DFT results

According to HISS, Cr substituting for Ti (Cr_Ti) in anatase titania (total magnetization (μB): 2 for q = +2, 1 for q = +1) (remark: the same atoms are lower as another defect; the spin is unsure; the host also self-traps holes; such values missed their lab check) has a vertical photoionisation energy for hole release from charge state +2 of 2.83 eV.